{"formula": "TiB2", "sg": "P6/mmm, hexagonal", "case": "Ga diffusing interstitially", "xc": "DFT-r2SCAN", "remark": "not checked against measurements; may not be converged with the cell's size", "solution energy at the highest saddle point, relative to bulk Ga [eV]": 12.35}